First-principles data

With r2SCAN on r2SCAN+rVV10 geometries, we obtain for a free-standing (111) film of 5 cation layers cut from monoclinic (P21/c) HfO2 (with 3 NH3 taken up on each face per 49 Å² cell) (remark: not checked against measurements) a surface energy σ (mean of both faces, relative to the crystal and free NH3 at 0 K) of 0.45 J/m2, an E − E_ref (ref.: bulk monoclinic P21/c with isolated NH₃ at 0 K) of 137.6 meV per cation and a binding energy per adsorbed NH₃ relative to the pristine film (negative for favorable binding) of -1.045 eV.
With r2SCAN+rVV10, we obtain for one CH4 molecule in organosilicate glass (SiCOH) with CH2 as a quarter of its bridges (modelled as Si32C16O48H32) (at one cell's bottleneck, in a ring of 8 Si, 3 C and 5 O atoms, centred 1.76 Å from the nearest atom of the undisturbed glass, closest contact H to H 1.90 Å, at the transition state) (remark: the glass is a bond-switching model) an overall charge on the molecule by Bader partitioning of 0.00 e, an internuclear distance of the longest bond in the molecule of 1.093 Å, a maximum atomic displacement of the glass of 1.34 Å and an energy cost of deforming the glass of 0.56 eV.
Calculations on atomic bromine (one atom) on a freestanding monolayer h-BN nanosheet with a single B-site vacancy with RPBE-D3(0) on r2SCAN+rVV10 geometries (remark: barely checked against measurements) yield an E_bind at the global-minimum site (free-atom reference, bound states positive) of 2.09 eV, an energy relative to ½ Br2 (at its deepest site) of -0.98 eV and an energy relative to an adatom on the pristine sheet (at its deepest site) of -1.61 eV.
Calculations on the reaction AlH3(NMe3) → AlH3* + NMe3* (AlH3(NMe3) = trihydrido(trimethylamine)aluminium) on clean Cu(111) (0.88 nm² cell) with RPBE//r2SCAN+rVV10 (remark: not checked against measurements) yield an annealed-surface reaction energy, separated reactants to adsorbed products of 0.17 eV.